| Formula | Space group | Functional | Remark | Result |
|---|---|---|---|---|
| ZrCuAl | P-62m | PET-OMAD-S (machine-learned potential) | - | frequency of the lowest Γ-point optical mode (negative values denote imaginary frequencies) 139.1 cm^-1 |
| ScCd3AlO6 | R3m, #160 | MACE-MPA-0 (machine-learned potential) | without LO-TO splitting | highest-frequency Γ mode without LO–TO splitting 634 cm^-1 |